Simulation summary

Task: estimate the HSE06 result for substitutional N on the Si sublattice with added H, close to the interface of SiO₂ on Si(001) (model 2) (0.8 Å deep in a-SiO₂, measured from interface 1) (remark: one site in one model).
Answer: total spin moment in charge state -1 1 Bohr magnetons and Hirshfeld spin on the main spin-bearing atom, N, q = -1 0.65 Bohr magnetons

Q: What does HSE06 give for C interstitial near the nitrided SiO₂/4H-SiC interface on the polar faces (0.6 Å into the amorphous SiO2 from interface 2, the C face, (000-1), of 4H-SiC against nitrided SiO2, bonded to 2 C at charge +2, bonded to 1 C + 3 Si at charge -2) (remark: one site in one model; its depth differs with its charge)?
A: The total spin moment in charge state -2 is 0.00 Bohr magnetons, the shortest bond distance from the C atom, to a neighboring C, charge state -2 is 1.514 Å and the partial charge of the carbon atom from intrinsic atomic orbitals, charge state -2 is -0.86 e.

Q: What does HSE06 give for V_N defect in the interface region of Si₃N₄ on GaN(11̄00) (within a-Si₃N₄, 5.2 Å beyond interface 2, first shell of 3 Si) (remark: one site in one model)?
A: The total spin moment in charge state +1 is 0.00 Bohr magnetons and the nearest Si–Si spacing across the vacancy for q = +1 is 2.62 Å.

Q: What does HSE06 give for a near-interface As_Si defect on a Si DB site (three N neighbors) in the SiO₂/Si₃N₄ stack (6.8 Å deep in a-Si₃N₄, measured from interface 1) (remark: one site in one model)?
A: The total spin moment in charge state +1 is 1 Bohr magnetons, the minimum bond length at the As atom (As–N bond), charge state +1 is 1.793 Å, the partial charge of the arsenic atom from intrinsic atomic orbitals, charge state +1 is 1.27 e and the Hirshfeld spin on the main spin-bearing atom, As, q = +1 is 0.37 Bohr magnetons.